Calculated properties

| formula | case | functional | remark | ΔBE(In 3d) relative to the In mean in the defect-free film [eV] |
|---|---|---|---|---|
| amorphous InGaZnO₄ cooled from the melt at 3 K/ps | In atom (with a share of the trapped electrons; neighbours O at 2.21, 2.23, 2.29, 2.33 and 2.60 Å; nearest metal Ga at 2.60 Å; 1.83 Å from the defect) at an O vacancy holding one H (charge -1; as H on metal; the missing O was bonded to 2 In and 1 Ga; nearest metals Ga at 1.5 Å, In at 1.8 Å, In at 2.3 Å, Zn at 3.1 Å and Zn at 3.2 Å) | r²SCAN ΔSCF | not checked against measurements; a learned potential made the glass; it may ionize in a larger cell; metals trap two of the electrons, and in HSE06 such forms are almost never as stable as charge +1; without the cell's charged background, about 0.2 eV higher per unit of positive charge | -0.33 |